[HSEsol] TlAgHg2Si2O2F12 (space group P1): magnetization M = 0.00 μB/atom
[r2SCAN meta-GGA] CuNiF7 (space group P-1): magnetization M = 0.00 μB/atom
[r2SCAN meta-GGA] LaTi4Pd2 (space group P4/nmm) (remark: the magnetic order is undecided): max. atomic moment = 0.95 μB, spontaneous magnetization = 0.12 T, spin polarization ratio at the Fermi energy (absolute value) = 11 %, energy gain of the FM state over the most stable alternative spin configuration = 2 meV per magnetic atom
[r²SCAN+rVV10] CuHgSbSe3 (space group Cc): formation enthalpy = -0.20 eV atom⁻¹